Simulation summary

Task: estimate the r2SCAN ΔSCF on r2SCAN+rVV10 geometries result for a surface Hf atom (bonded to 6 O, and to O of the adsorbate; 1.5 Å below the adsorbate-free surface's top heavy atom) beside intact adsorbed AlMe2(OiPr) on hydroxylated m-HfO2(-111) with terminal and bridging OH coverages of 2.3 and 2.3 nm⁻² (areal coverage of 0.76 per square nanometer) (remark: its lab check passed, but had no case like this; less sure for a transition metal in a compound).
Answer: Hf 4f7/2 binding energy shift relative to the substrate peak 0.14 eV, initial-state part of BE(Hf 4f7/2) − BE(substrate Hf 4f7/2) 0.04 eV and final-state component of the Hf 4f7/2 CLS (referenced to the substrate line) 0.10 eV